First-principles data

crystal; space group; system; method; remark; result
Pb3SnS4; R-3m, rhombohedral; -; r2SCAN; -; "lattice parameter along the a axis 4.196 angstrom; lattice parameter c 41.13 angstrom"
LuScInF7; Immm; -; B3LYP; -; median energy of optical transitions 10.68 eV
KPdH(100) surface; Cmcm, orthorhombic; 8.2-Å-thick slab; r2SCAN+SOC; doubtful: it includes the strain energy of another functional's geometry; surface energy per unit area 0.35 J/m^2
Bi2InO4F; C2/m; (010) surface, 5.1 Å film; PBEsol; -; calculated direct gap Eg,dir 1.381 eV
Bi2STeI2; Pm, monoclinic; 2D form, 1L nanosheet; evGW0@PBEsol; -; calculated Eg 2.75 eV
ScCu9Ga2; C2/m; Hg substituting for Ga, 1 in 6; PBEsol; -; substitutional energy 0.28 eV
Y2Ni3IrGe4; P-4m2, tetragonal; neutral vacancy on the nickel sublattice (4-fold site), 30-atom supercell, referenced to the pure elements; HSE06; doubtful: it includes the strain energy of another functional's geometry; energy of formation 1.54 eV
InGa4P2Sb3; Cm, monoclinic; silicon on the gallium site (next to 1 P and 3 Sb), on 1 of 12 sublattice sites; MACE-MPA-0 (machine-learned potential); -; substitutional energy 0.73 eV
Sc3RhCo2(101) surface; P4/mmm, tetragonal; 11.8-Å-thick slab; HSE06; doubtful: it includes the strain energy of another functional's geometry; surface energy per unit area 1.83 J/m^2
Sr6Rh2Ag; P-31m, trigonal; palladium on the rhodium site, dopant: Pd, 25%; SOGGA; -; average DOS within approximately ±0.4 eV of the Fermi level 0.587 states/eV per atom
Y5Au4Al(110) surface; P4/mmm, tetragonal; 10.1-Å-thick slab; HSE06; -; calculated Eg 0.00 eV
Mg3PdCu; Cmcm, orthorhombic; -; PET-OMat-S (machine-learned potential); -; bulk modulus B 61 GPa
UCu2P2(11-20) surface; P-3m1, trigonal; 3.8-Å-thick slab; PBEsol; doubtful; total magnetic moment per atom 0.41 μB per atom
Rb2NaTlF6; Fm-3m, cubic; neutral thallium on the rubidium site, 40-atom host supercell; DD-r2SCANH; -; "calculated maximum gap around the Fermi energy 7.820 eV; calculated electronic gap between occupied and empty levels 7.820 eV"
CrRh8; -; slab cut parallel to the (100) plane, approximately 8 Å thick, {110} in cubic notation, with gold replacing the outermost rhodium; PBEsol; -; "average DOS within approximately ±0.2 eV of the Fermi level 1.064 states/eV per atom; spin polarisation in the vicinity of the Fermi level 11.07 %; highest spin moment of any atom 0.607 μB"
monoclinic LaTaO4; P21/c, monoclinic; carbon on the oxygen site (site 4 of 4), on 1 of 16 sublattice sites; HSE06; -; "calculated maximum gap around the Fermi energy 2.334 eV; calculated electronic gap between occupied and empty levels 2.334 eV; total magnetic moment per cell 2 μB; highest spin moment of any atom 1.104 μB"